Formula	Space group	Theory	Volume-specific absorption cross-section σ_abs/V of a small sphere in H₂O (400–700 nm) [μm²/μm³]	Volume-specific absorption cross-section σ_abs/V of a small sphere in H₂O (700–1350 nm) [μm²/μm³]
Zr3BN	Cmcm	r2SCAN	16	6.6
monoclinic Ir₃Ge₂P₂	P2₁/c, no. 14	r2SCAN	11	5.1
rhombohedral Sc₃Au₂Zn₇	R3̄m, no. 166	r2SCAN	23	5.0
orthorhombic AgSnTeS₄	Imma, no. 74	r2SCAN	6.7	4.1
cubic Ti₃RhAl₂C	Fd3̄m, no. 227	r2SCAN	16	6.0
trigonal Ti₃VAl₂C₂	P3m1, no. 156	r2SCAN	13	5.8
LaMg2Pd	Cmcm	r2SCAN	22	5.1
trigonal MgPt₂O₆	P3̄1m, no. 162	r2SCAN	6.8	13
tetragonal CaMgIn₂	P4/mmm, no. 123	r2SCAN	16	3.0
Pd15AuSn4	P4/mmm	r2SCAN	15	3.7
orthorhombic BaGe₅	Imma, no. 74	r2SCAN	9.0	2.9
hexagonal Zr₂NiAl₃	P6₃/mmc, no. 194	r2SCAN	14	5.4
orthorhombic BaZnSn₄	Cmcm, no. 63	r2SCAN	13	3.7
Sr2AgZn3Sn4	P-4m2	r2SCAN	13	6.0
tetragonal MnIrPtAl	I4̄m2, no. 119	r2SCAN	11	3.7
rhombohedral ScAu₃Al₇	R3̄c, no. 167	r2SCAN	9.8	3.6